Computed values

NbCo$_{2}$B$_{2}$ (space group #11); DFT-r2SCAN; plasma frequency ω$_{p}$ 3.07 eV; rms electron group velocity at E$_{F}$ 2.85 ×10⁵ m/s; ρ·λ 16.3 ×10⁻¹⁶ Ω m²; lowest Drude plasma frequency 2.60 eV; maximum plasma frequency 3.56 eV; product of resistivity and electron mean free path along the most favourable axis 14.3 ×10⁻¹⁶ Ω m²
BaLa2Ta2N6 (space group I4/mmm); DFT-r2SCAN; plasma frequency ω$_{p}$ 0.27 eV; rms electron group velocity at E$_{F}$ 1.30 ×10⁵ m/s; ρ·λ 985 ×10⁻¹⁶ Ω m²; lowest Drude plasma frequency 0.02 eV; maximum plasma frequency 0.33 eV; product of resistivity and electron mean free path along the most favourable axis 658 ×10⁻¹⁶ Ω m²
Mn$_{2}$CoSb (space group #44); DFT-r2SCAN; plasma frequency ω$_{p}$ 2.41 eV; rms electron group velocity at E$_{F}$ 2.46 ×10⁵ m/s; ρ·λ 22.8 ×10⁻¹⁶ Ω m²; lowest Drude plasma frequency 1.89 eV; maximum plasma frequency 2.96 eV; product of resistivity and electron mean free path along the most favourable axis 15.5 ×10⁻¹⁶ Ω m²
Sr$_{2}$CaAg$_{2}$ (space group #127); DFT-r2SCAN; plasma frequency ω$_{p}$ 3.12 eV; rms electron group velocity at E$_{F}$ 3.90 ×10⁵ m/s; ρ·λ 21.8 ×10⁻¹⁶ Ω m²; lowest Drude plasma frequency 3.05 eV; maximum plasma frequency 3.15 eV; product of resistivity and electron mean free path along the most favourable axis 20.6 ×10⁻¹⁶ Ω m²
Sc4MgPt5 (space group P4/mmm); DFT-r2SCAN; plasma frequency ω$_{p}$ 6.37 eV; rms electron group velocity at E$_{F}$ 7.62 ×10⁵ m/s; ρ·λ 9.53 ×10⁻¹⁶ Ω m²; lowest Drude plasma frequency 5.81 eV; maximum plasma frequency 6.63 eV; product of resistivity and electron mean free path along the most favourable axis 8.95 ×10⁻¹⁶ Ω m²
ScIrSb (space group #216); DFT-r2SCAN; plasma frequency ω$_{p}$ 4.49 eV; rms electron group velocity at E$_{F}$ 4.45 ×10⁵ m/s; ρ·λ 11.4 ×10⁻¹⁶ Ω m²
Sc5CoNi2In2 (space group P4/mbm); DFT-r2SCAN; plasma frequency ω$_{p}$ 2.36 eV; rms electron group velocity at E$_{F}$ 2.56 ×10⁵ m/s; ρ·λ 25.1 ×10⁻¹⁶ Ω m²; lowest Drude plasma frequency 2.20 eV; maximum plasma frequency 2.64 eV; product of resistivity and electron mean free path along the most favourable axis 23.0 ×10⁻¹⁶ Ω m²
ScMgNi4 (space group F-43m); DFT-r2SCAN; plasma frequency ω$_{p}$ 3.94 eV; rms electron group velocity at E$_{F}$ 3.56 ×10⁵ m/s; ρ·λ 11.6 ×10⁻¹⁶ Ω m²